I* on Ru(0001) with 6.9 pre-adsorbed CH₃* per nm², supercell area of 1.02 nm²
functional: rev-vdW-DF2
remark: this method missed its lab check on clean surfaces
binding energy to the surface (negative if bound): -3.09 eV
adsorption energy difference from the bare surface (positive if weaker): 0.61 eV